DFT results

At the transition-state theory on rev-vdW-DF2//r²SCAN+rVV10 level, the reaction SiH2Br2(g) → SiH2Br* + Br* (dissociative adsorption) at neighbouring atoms of two dimers in one row (bare Si and bare Si) on Si(001)-(2×1) with all other surface sites capped by H (2.36 nm² simulation cell) (remark: r2SCAN+rVV10 missed its lab check on barriers; a barrierless path may exist) shows a log10 r (r in s⁻¹ per free site), from the gas phase at 1 Torr and 600 °C of 4.1, a log10 r (r in s⁻¹ per free site), from the gas phase at 1 Torr and 800 °C of 3.6 and a log10 r (r in s⁻¹ per free site), from the gas phase at 1 Torr and 1000 °C of 3.3.
According to TASK, an O vacancy near the interface of monoclinic ZrO2(001) on amorphous SiO2 (interface 2, depth 6.2 Å into a-SiO2, 2 silicon neighbors) (remark: one site in one model; a metastable level in HSE06; includes a wider rearrangement of the stack; not converged with the cell's size; the same calculation in HSE06 missed its lab check) has a thermodynamic transition level ε(+2/+1) referenced to the valence band maximum of monoclinic ZrO2 of 2.77 eV.
According to PBEsol ΔSCF on r²SCAN+rVV10 geometries, a Cl atom (bonded to 2 Zn of the surface) of reacted SiCl4 (split into Cl3Si (on O) and Cl (on Zn)) on fluorinated wurtzite ZnO(10-10) with 11.9 F per nm² (coverage = 0.75/nm2) (remark: not checked against measurements; the surface is metastable, as it has a lower form; other products may be lower) has a Cl 2p3/2 binding energy shift relative to Cl bonded to Si in gas-phase SiCl4 of -1.19 eV.
According to DFT (r2SCAN), Be on Ga's site in zinc-blende GaSb (F-43m) (charge -1, Td symmetry) has an average distance between the defect Be and its 4 neighbouring Sb atoms in a supercell of 64 lattice sites sampled at a single k-point of 2.487 Å and a net μ_spin of 0 Bohr magnetons.